Within r²SCAN, S at an interstitial site (S(i)) in nickel monoaluminide (NiAl) [Pm-3m] (remark: not checked against measurements; may not be converged with the cell's size) is found to have a defect formation energy relative to the lowest-energy S site at the Ni-rich limit where a native defect becomes spontaneous of 2.69 eV, a defect formation energy relative to the lowest-energy S site at the Al-rich limit where a native defect becomes spontaneous of 2.55 eV and a relative formation energy of S (most stable site = 0) at chemical potentials midway between the two limits of 2.18 eV.
A S atom occupying a Si lattice site (SSi) in cobalt disilicide (CoSi2) [Fm-3m] was studied in RPBE (remark: not checked against measurements), where its defect formation energy relative to the lowest-energy S site at the Co-rich limit where a native defect becomes spontaneous equals 0.00 eV, its defect formation energy relative to the lowest-energy S site at the Si-rich limit where a native defect becomes spontaneous equals 0.69 eV and its relative formation energy of S (most stable site = 0) at chemical potentials midway between the two limits equals 0.01 eV.
Within GGA-PBEsol, S at an interstitial site (S(i)) in elemental silver (Ag) [Fm-3m] (remark: not checked against measurements) is found to have a formation energy relative to the most stable S site of 1.62 eV.
Interstitial S in RuAl [Pm-3m] was studied in r²SCAN (remark: not checked against measurements; may not be converged with the cell's size), where its defect formation energy relative to the lowest-energy S site at the Ru-rich limit where a native defect becomes spontaneous equals 2.96 eV, its defect formation energy relative to the lowest-energy S site at the Al-rich limit where a native defect becomes spontaneous equals 2.01 eV and its relative formation energy of S (most stable site = 0) at chemical potentials midway between the two limits equals 2.48 eV.